First-principles data

formula & symmetry & case & theory & remark & defect formation energy [eV] \\
\hline
Fe$_4$Ti$_3$Zr & #123 & neutral interstitial hydrogen atom (H$_{i}$), 32-atom cell, chemical potentials of the pure elements & r2SCAN & doubtful & -0.13 \\
Ag2ZnAsS4 & I-4 & neutral Ag-on-As antisite, 32-atom cell, from the pure elements & MACE-MPA-0 (machine-learned potential) & - & 0.69 \\
Nb$_5$Te & #65 & neutral niobium vacancy (V$_{Nb}$) (site 3 of 3), 24-atom supercell, Nb-rich conditions & r2SCAN & - & 2.88 \\
K2AcBiSe4 & P2/m & neutral Se interstitial, 32-atom cell, from the pure elements & PET-OMat-S (machine-learned potential) & - & 0.52 \\
InAu$_2$Ba & #166 & neutral indium self-interstitial (In$_{i}$), 32-atom cell, chemical potentials of the pure elements & r2SCAN & - & 0.56 \\
In$_8$Te$_3$Se$_2$S$_3$ & #8 & neutral indium antisite on the tellurium site (In$_{Te}$) (site 1 of 3), 48-atom cell, chemical potentials of the pure elements & PET-OMat-S (machine-learned potential) & - & 0.53 \\
PdFe$_2$Nb & #123 & neutral niobium antisite on the iron site (Nb$_{Fe}$), 32-atom cell, chemical potentials of the pure elements & BEEF-vdW & doubtful: it includes the strain energy of another functional's geometry & 1.09 \\
ZrLa$_3$Sb$_5$ & #193 & neutral lanthanum vacancy (V$_{La}$), 36-atom cell, chemical potentials of the pure elements & PBEsol & - & 4.13 \\
Pt$_9$MnSc$_2$ & #123 & neutral interstitial hydrogen atom (H$_{i}$), 24-atom cell, chemical potentials of the pure elements & PET-OMat-S (machine-learned potential) & - & 0.35 \\
Pd$_2$Pt$_9$Ti & #123 & neutral platinum vacancy (V$_{Pt}$) (site 1 of 4), 24-atom cell, chemical potentials of the pure elements & PET-MAD-S 1.6 (machine-learned potential) & - & 1.77 \\
AgCu5P & P4/mmm & neutral Ag vacancy, 28-atom cell, from the pure elements & r2SCAN & - & 1.32 \\
La4Ni3Sb8 & Fmm2 & neutral Sb vacancy (site 2 of 3), 30-atom cell, from the pure elements & r2SCAN+rVV10 & - & 1.30 \\
Sb$_4$O$_5$Br$_2$ & #14 & neutral interstitial hydrogen atom (H$_{i}$), 44-atom cell, chemical potentials of the pure elements & r2SCAN+D3(BJ) & doubtful: it includes the strain energy of another functional's geometry & 1.59 \\
TiTa$_2$Ba$_3$O$_9$ & #164 & neutral titanium antisite on the tantalum site (Ti$_{Ta}$), 45-atom cell, chemical potentials of the pure elements & r2SCAN+SOC & - & -1.54 \\
AlTi$_3$ & #194 & neutral aluminum antisite on the titanium site (Al$_{Ti}$), 24-atom supercell, Al-rich conditions & PBEsol & - & -0.57 \\
Eu2Hf2O7 & Fd-3m & neutral O vacancy (next to 2 Hf), 44-atom cell, from the pure elements & MACE-MPA-0 (machine-learned potential) & - & 1.45 \\